Computed values

When Re on Mo's site in free-standing monolayer MoS2 (2H) under 4% biaxial tension is calculated with r2SCAN+rVV10 (remark: depends on the cell's size; not checked against measurements), the E_f(q = 0), μ_Re = μ(hcp Re), μ_Mo = μ(bcc Mo) is 1.65 eV.
When gaseous SnMe3I is calculated with PBE0-D3(BJ), the electric dipole moment is 3.26 D, the HOMO energy level is -7.12 eV, the computed H-L gap is 6.48 eV, the zero-point energy (ZPE) is 285.5 kJ mol⁻¹, the S° at T = 298 K is 422 J/(mol K) and the harmonic IR peak position of the most intense band is 792 cm^-1.
When an As–C defect pair (As_{Si}–C_{i}) in silicon (Si) (charge 0, spin 1/2, about Cs symmetry, nucleus: Si with 1 C at 1.85 Å and 3 Si at 2.35 to 2.44 Å, 1.85 Å from the atom with the most spin) is calculated with r2SCAN on HSE06 geometries (remark: sensitive to the k-mesh; the isotropic part lacks core polarization), the ²⁹Si isotropic hf coupling (A_xx + A_yy + A_zz)/3 is 32.1 MHz and the anisotropic ²⁹Si hyperfine constant b (A∥ = a + 2b) is -1.01 MHz.
We ran DD-PBE0 on r2SCAN+rVV10 geometries on rutile TiO2 with 1 Ti replaced by Sr and 1 oxygen vacancy in a supercell of 8 formula units (lowest-energy arrangement identified, zero stress, space group Cm (No. 8)) (remark: not checked against measurements) and found that its computed band gap is 4.4 eV.